Calculated properties

HSE06 predicts that orthorhombic K$_2$Li$_2$SnTe$_4$ (110) in Fmm2, no. 42 (d$_{slab}$ = 4.3 Å) (remark: doubtful: it includes the strain energy of another functional's geometry) has a surface energy σ of 0.20 J/m^2.